Computed values

Task: estimate the RPBE//rev-vdW-DF2 result for Si3H8 adsorbed on Ni-terminated δ-Ni2Si(100) (axes b < a < c) precovered with 5.7 CO per nm² (1.05 nm² cell) (remark: the same calculation in rev-vdW-DF2 missed its lab check on clean surfaces; the layer rearranges into a higher form than its reference, and a lower one may exist; it may split as it lands; an adsorbate has partly split).
Answer: change in adsorption energy relative to the clean surface (positive = weaker binding) 2.01 eV

Task: estimate the rev-vdW-DF2 result for N2H4 on Mo(321) with preadsorbed ethylbenzene (1.2 molecules/nm²) (1.67 nm² cell, PhEt: ethylbenzene) (remark: this method missed its lab check on clean surfaces; the clean surface's cell may differ in width).
Answer: change in adsorption energy relative to the clean surface (positive = weaker binding) 0.16 eV

Q: What does r²SCAN+rVV10//rev-vdW-DF2 give for Al(CH3)3 adsorbed on Al-terminated γ-TiAl(110) precovered with 8.8 CH3 per nm² (lateral cell area: 1.37 nm²) (remark: the same calculation in rev-vdW-DF2 missed its lab check on clean surfaces; the surface itself rearranges; an adsorbed state may be short-lived; it may split as it lands; the layer has a lower arrangement that the search missed; the search may have missed a lower arrangement of the layer; may include a further rebuilding of the surface; the layer is metastable; the slab's lower magnetic state isn't used; it binds differently on the clean surface)?
A: The change in adsorption energy relative to the clean surface (positive = weaker binding) is 0.67 eV.

Task: estimate the r²SCAN+rVV10//rev-vdW-DF2 result for Rh(Me-amd)(CO)2 adsorbed on Rh(111) precovered with 10.2 O per nm² (1.57 nm² cell, Me-amd: N,N'-dimethylacetamidinate) (remark: the same calculation in rev-vdW-DF2 missed its lab check on clean surfaces; a ligand is bound by another atom than usual; the slab's lower magnetic state isn't used).
Answer: change in adsorption energy relative to the clean surface (positive = weaker binding) 1.61 eV

Task: estimate the RPBE//rev-vdW-DF2 result for CH3CHI* on Ru(0001) at an acac precoverage of 2.5 nm⁻² (1.59 nm² cell, acac: acetylacetonate) (remark: the same calculation in rev-vdW-DF2 missed its lab check on clean surfaces; the clean surface's cell may differ in width).
Answer: change in adsorption energy relative to the clean surface (positive = weaker binding) -0.53 eV

Task: estimate the r²SCAN+rVV10//rev-vdW-DF2 result for Ni(iPr-amd)2 adsorbed on Al/Ni-terminated NiAl(110) precovered with 12.2 Al per nm² (1.64 nm² cell, iPr-amd: N,N'-diisopropylacetamidinate) (remark: the same calculation in rev-vdW-DF2 missed its lab check on clean surfaces; the surface itself rearranges; it binds differently on the clean surface).
Answer: change in adsorption energy relative to the clean surface (positive = weaker binding) -1.21 eV

Q: What does optB88-vdW//rev-vdW-DF2 give for Al(CH3CH(CH2)CH3)3 adsorbed on Al-terminated RuAl(100) precovered with 6.2 CO per nm² (lateral cell area: 1.61 nm²) (remark: the same calculation in rev-vdW-DF2 missed its lab check on clean surfaces; the layer rearranges into a higher form than its reference, and a lower one may exist; an adsorbed state may be short-lived; it binds differently on the clean surface)?
A: The change in adsorption energy relative to the clean surface (positive = weaker binding) is -0.11 eV.

Task: estimate the rev-vdW-DF2 result for BH3 on Ir(111) precovered with C5HF6O2 (hfac) at 1.9 per nm² (1.61 nm² cell, hfac: hexafluoroacetylacetonate) (remark: this method missed its lab check on clean surfaces; the clean surface's cell may differ in width).
Answer: change in adsorption energy relative to the clean surface (positive = weaker binding) 0.07 eV